Calculated properties

Calculations on hexagonal ZnSiN$_{2}$ (zinc silicon nitride) (space group P$\bar{6}$m2) with r2SCAN+D3(BJ) yield a lattice parameter a of 3.121 angstrom, a lattice parameter c of 5.402 angstrom, a ρ of 4.426 g cm⁻³ and a mean nearest-neighbor separation of 1.802 angstrom.
Calculations on monoclinic intermetallic CuFe$_{3}$PtNi (space group Pm) with MACE-MPA-0 (machine-learned potential) yield a lowest ω$_{opt}$(Γ) (< 0 if imaginary) of 76.53 cm⁻¹.
With DSH, we obtain for monoclinic CsSbF$_{4}$ (cesium tetrafluoroantimonate(III)) (space group C2) a theoretical E$_{g}$ (direct) of 8.024 eV.
Calculations on hexagonal K$_{2}$AgAuSe$_{2}$ (potassium silver gold selenide) (space group P$\bar{6}$m2) with r2SCAN meta-GGA yield a bulk modulus B$_{0}$ of 34 GPa.
Calculations on rhombohedral ZnGeO$_{3}$ (zinc metagermanate) (space group R32) (lattice fixed to that of NiGeO$_{3}$) with HSE06 hybrid DFT yield a theoretical band gap of 3.92 eV.
Calculations on rhombohedral Sn$_{3}$Te$_{4}$ (tin telluride) (space group R$\bar{3}$m) with LAK yield a DOS near E$_{F}$ (about ±0.2 eV) of 0.194 states/eV per atom.
Calculations on trigonal CsYCdCl$_{6}$ (cesium yttrium cadmium chloride) (space group P312) with SCAN yield a theoretical E$_{g}$ (direct) of 4.777 eV.
With SevenNet-l3i5 (machine-learned potential), we obtain for trigonal ordered CuGa$_{0.5}$In$_{0.5}$O$_{2}$ (space group P$\bar{3}$m1) a Hill-averaged shear modulus G$_{H}$ of 43.36 GPa, a Young's modulus (Voigt–Reuss–Hill average) of 117.9 GPa, an elastic stiffness constant C$_{11}$ of 176.1 GPa, an elastic stiffness constant C$_{12}$ of 89.27 GPa, an elastic stiffness constant C$_{13}$ of 106.0 GPa and an elastic stiffness constant C$_{33}$ of 396.4 GPa.
With BEEF-vdW, we obtain for KClF6 (space group R-3m) a heat of formation of -1.25 eV/atom.
Calculations on orthorhombic Sr$_{4}$AgAuO$_{6}$ (strontium silver gold oxide) (space group Cmcm) (P = 20 GPa) with r2SCAN meta-GGA (remark: doubtful: the result may have an error that comes from the set-up or the analysis) yield an electron effective mass m* of 0.78 m_e.
Calculations on monoclinic As$_{2}$GaIn$_{2}$P (space group Pm) with DFT (PBEsol) yield a heat of formation of -0.21 eV/atom.
With HSE06 hybrid DFT, we obtain for cubic intermetallic TiTaCr$_{4}$ (space group F$\bar{4}$3m) a theoretical band gap of 0.00 eV.
Calculations on monoclinic Mn$_{2}$TiS$_{4}$ (manganese titanium sulfide) (space group Cm) ((001) biaxial strain, ε = -1.6%) with DFT (PBEsol) yield a V/N of 13.8 Å^3/atom.
Calculations on monoclinic ordered NaSn$_{1.5}$Ge$_{0.5}$Te$_{3}$ (space group C2/m) with PET-OMAD-S (machine-learned potential) yield a V/N of 29.0 Å^3/atom.
With DFT (PBEsol), we obtain for rhombohedral NaRhS$_{2}$ (sodium rhodium sulfide) (space group R$\bar{3}$m) a heat of formation of -0.81 eV/atom.
Calculations on monoclinic AsIn$_{8}$N$_{2}$P$_{3}$Sb$_{2}$ (space group C2) with SevenNet-0 (machine-learned potential) yield a heat of formation of 0.01 eV/atom.